crystal & case & method & remark & result \\
\hline
α-cristobalite SiO2(101) with 4.9 single silanols per nm² & Cl atom (in Cl2H2MoO2; bonded to Mo) of the adsorbed product of the step O-MoCl3(OH)* + H2O → O-MoCl2(OH)2* + HCl (earlier: MoCl5 binds at O-H and loses Cl as HCl, then H2O replaces the grafted group's Cl with OH, releasing HCl), coverage 0.61 per nm² & HSE06 ΔSCF on r2SCAN+rVV10 geometries & its lab check passed, but had no case like this; the product may have lower forms & Cl 2p3/2 BE (vs. E$_{vac}$ of the adsorbate-free surface, one-point calibration to experiment) 205.29 eV \\
amorphous InGaZnO$_4$ with 6.9 OH groups/nm² & Cl atom (in Cl3HOTa; bonded to Ta) of the adsorbed product of the step O-TaCl4* + H2O → O-TaCl3(OH)* + HCl (earlier: TaCl5 binds at O-H and loses Cl as HCl), coverage 0.86 per nm² & HSE06 ΔSCF on r2SCAN+rVV10 geometries & its lab check passed, but had no case like this; one small patch, and a learned potential made the glass; the surface is metastable, as it has a lower form; the product may have lower forms & Cl 2p3/2 BE (vs. E$_{vac}$ of the adsorbate-free surface, one-point calibration to experiment) 204.12 eV \\
amorphous Al$_2$O$_3$ with 7.2 OH groups/nm² & Cl atom (bonded to W; one of 4 alike) of intact adsorbed WOCl4, coverage 0.90 per nm² & PBEsol ΔSCF on r2SCAN+rVV10 geometries & its lab check passed, but had no case like this; one small patch, and a learned potential made the glass; the surface is metastable, as it has a lower form; a bond of the surface opens & Cl 2p3/2 BE (vs. E$_{vac}$ of the adsorbate-free surface, one-point calibration to experiment) 204.10 eV \\
amorphous Al2O3 on amorphous InGaZnO4 & added Cl atom (bonded to 3 Al at 2.26 to 2.44 Å; 5.2 Å into the amorphous Al2O3 from the interface) at an O vacancy with added Cl (charge +1; 5.2 Å into the amorphous Al2O3 from the interface) in a stack & HSE06 ΔSCF & atoms' shifts narrowly missed their lab check; one small model of the interface & E$_B$(Cl 2p3/2) with respect to the VBM of a-InGaZnO$_4$, calibrated with a single experimental peak 197.72 eV \\
Si(100)-(2×1), with one H on each dimer atom & Cl atom (bonded to Si of the surface) of reacted SOCl2 (split into ClOS (on Si) and Cl (on Si)), coverage 0.85 per nm² & PBEsol ΔSCF on r2SCAN+rVV10 geometries & its lab check passed, but had no case like this; other products may be lower & Cl 2p3/2 BE (vs. E$_{vac}$ of the adsorbate-free surface, one-point calibration to experiment) 203.95 eV \\
β-Si$_3$N$_4$ (0001) with surface densities of 6.0 nm⁻² for NH$_2$ and 6.0 nm⁻² for NH & Cl atom (in Cl2Si; bonded to Si; accepting 2 H bonds from N; one of 2 alike) of the adsorbed product of the step N-H* + N-SiCl3* → (N)2SiCl2* + HCl (earlier: SiCl4 binds at N-H and loses Cl as HCl), coverage 0.67 per nm² & HSE06 ΔSCF on r2SCAN+rVV10 geometries & its lab check passed, but had no case like this; the product may have lower forms & Cl 2p3/2 BE (vs. E$_{vac}$ of the adsorbate-free surface, one-point calibration to experiment) 203.55 eV \\
bare NiSi(010), in the setting Pnma, whose b is the shortest axis & Cl atom (in Cl2HSi; bonded to Si, and to Ni of the surface) of reacted SiHCl3 (split into Cl2HSi (on Ni and Si) and Cl (on Si)), coverage 0.89 per nm² & r2SCAN ΔSCF on r2SCAN+rVV10 geometries & its lab check passed, but had no case like this; the thin slab distorts; the surface is metastable, as it has a lower form; other products may be lower & E$_B$(Cl 2p3/2) (E$_F$ = 0, calibrated to one experimental line) 199.59 eV \\
bare W(110) & Cl atom (bonded to 3 W of the surface; one of 3 alike) of reacted MoCl5 (split into Cl2Mo (on W) and 3 × Cl (on W)), coverage 0.88 per nm² & PBEsol ΔSCF on r2SCAN+rVV10 geometries & its lab check passed, but had no case like this; other products may be lower & E$_B$(Cl 2p3/2) (E$_F$ = 0, calibrated to one experimental line) 199.53 eV \\
amorphous HfO2 with 6.7 OH per nm² & Cl atom (bonded to Ta; accepting an H bond from O; one of 3 alike) of intact adsorbed TaCl5, coverage 0.84 per nm² & HSE06 ΔSCF on r2SCAN+rVV10 geometries & its lab check passed, but had no case like this; one small patch, and a learned potential made the glass; a bond of the surface opens & Cl 2p3/2 BE (vs. E$_{vac}$ of the adsorbate-free surface, one-point calibration to experiment) 203.04 eV \\
AlN(10$\bar{1}$0) with one NH$_2$ on each surface Al atom and one H on each surface N atom & Cl atom (in Cl3Hf; bonded to Hf; accepting an H bond from N; one of 3 alike) of the adsorbed product of the step N-H* + HfCl4 → N-HfCl3* + HCl, coverage 1.08 per nm² & PBEsol ΔSCF on r2SCAN+rVV10 geometries & its lab check passed, but had no case like this; the product may have lower forms & Cl 2p3/2 BE (vs. E$_{vac}$ of the adsorbate-free surface, one-point calibration to experiment) 202.74 eV \\
Ru(0001), with a quarter layer of O in hcp hollows (2×2) & Cl atom (bonded to Si, and to Ru of the surface; Cl-Si 2.39 Å, Cl-surface Ru 2.41 Å; one of 2 alike) of intact adsorbed Si2Cl6, coverage 0.99 per nm² & r2SCAN ΔSCF on r2SCAN+rVV10 geometries & its lab check passed, but had no case like this; at best metastable, as a reacted form is lower & E$_B$(Cl 2p3/2) (E$_F$ = 0, calibrated to one experimental line) 198.26 eV \\
bare Mo(110) & Cl atom (bonded to 3 Mo of the surface; one of 2 alike) of reacted TaCl5 (split into Cl3Ta (on Mo) and 2 × Cl (on Mo)), coverage 0.89 per nm² & PBEsol ΔSCF on r2SCAN+rVV10 geometries & its lab check passed, but had no case like this; other products may be lower & E$_B$(Cl 2p3/2) (E$_F$ = 0, calibrated to one experimental line) 199.51 eV \\
p(2×2) asymmetric-dimer reconstruction of clean Ge(100) & Cl atom (in Cl3Hf; bonded to Hf, and to Ge of the surface) of the adsorbed product of the step HfCl4 → HfCl3* + Cl*, coverage 0.78 per nm² & r2SCAN ΔSCF on r2SCAN+rVV10 geometries & its lab check passed, but had no case like this; the product may have lower forms & Cl 2p3/2 BE (vs. E$_{vac}$ of the adsorbate-free surface, one-point calibration to experiment) 204.19 eV \\
pristine MgO(100) & Cl atom (bonded to Al, and to Mg of the surface) of intact adsorbed AlMe2Cl, coverage 0.71 per nm² & PBEsol ΔSCF on r2SCAN+rVV10 geometries & its lab check passed, but had no case like this & Cl 2p3/2 BE (vs. E$_{vac}$ of the adsorbate-free surface, one-point calibration to experiment) 203.36 eV \\
adsorbate-free Ta (110) facet & Cl atom (bonded to 3 Ta of the surface) of reacted HCl (split into Cl (on Ta) and H (on Ta)), coverage 0.81 per nm² & r2SCAN ΔSCF on r2SCAN+rVV10 geometries & other products may be lower & E$_B$(Cl 2p3/2) (E$_F$ = 0, calibrated to one experimental line) 199.79 eV \\
bare RuAl(110) & Cl atom (bonded to W, and to Al and 2 Ru of the surface) of intact adsorbed WCl6, coverage 1.00 per nm² & RPBE ΔSCF on r2SCAN+rVV10 geometries & its lab check passed, but had no case like this; at best metastable, as a reacted form is lower & E$_B$(Cl 2p3/2) (E$_F$ = 0, calibrated to one experimental line) 199.44 eV \\